{"formula": "CaScAlSiO6", "sg": "C2", "xc": "r²SCAN", "vib. free energy (50 K) [meV atom⁻¹]": 83, "vib. free energy (100 K) [meV atom⁻¹]": 83, "vib. free energy (200 K) [meV atom⁻¹]": 76, "vib. free energy (298 K) [meV atom⁻¹]": 64, "vib. free energy (600 K) [meV atom⁻¹]": -7, "vib. free energy (1000 K) [meV atom⁻¹]": -154}
{"formula": "CrVO5", "sg": "Pnma", "xc": "r²SCAN+U", "vib. free energy (50 K) [meV atom⁻¹]": 78, "vib. free energy (100 K) [meV atom⁻¹]": 77, "vib. free energy (200 K) [meV atom⁻¹]": 68, "vib. free energy (298 K) [meV atom⁻¹]": 53, "vib. free energy (600 K) [meV atom⁻¹]": -29, "vib. free energy (1000 K) [meV atom⁻¹]": -190}